At the HISS level, orthorhombic PbSr$_{3}$O$_{4}$ (Amm2) shows a theoretical smallest direct gap of 3.019 eV.